Simulation summary

We ran HSE06 on SrThO2Te in Cmcm, no. 63 and found that its enthalpy of formation is -3.05 eV atom⁻¹.